scalar-relativistic ωB97M-V gives the isolated neutral In–Re diatomic system (energies in the center-of-mass system, collision at zero impact parameter, lowest state found) (remark: not checked against measurements) a distance of closest approach r0 at E = 300 eV of 0.984 angstrom, a distance of closest approach r0 at E = 1000 eV of 0.741 angstrom and a distance of closest approach r0 at E = 3000 eV of 0.546 angstrom.